Simulation summary

Task: estimate the r²SCAN result for LaMgPd (P-62m, #189).
Answer: enthalpy of formation -0.7 eV atom⁻¹